Formula, Space group, Functional, Result
Ba3Bi2O, Pbam, r²SCAN+rVV10 shifted to the HSE06 gap, n(0) 3.07; electronic dielectric constant 9.41; refractive index at 589 nm 3.33; optical birefringence (λ → ∞) 0.477; Δn at 589 nm 0.251; photon energy hν at the 1 per micron onset of direct absorption 1.03 eV
Hf₄Fe₇Ge₆, #229, DFT-r2SCAN, crystal density 10.3 g/cm3
Y₂CuGe₃, #69, DFT-r2SCAN, PDOS(EF) of yttrium 4d orbitals per eV per atom of Y 0.53; PDOS(EF) of copper 3d orbitals per eV per atom of Cu 0.067; PDOS(EF) of germanium 4s orbitals per eV per atom of Ge 0.013; PDOS(EF) of germanium 4p orbitals per eV per atom of Ge 0.10
TlAgZnF₆, #163, DFT-r2SCAN, ab-plane effective electron mass 0.55 m0; electron mass parallel to the c-axis 0.65 m0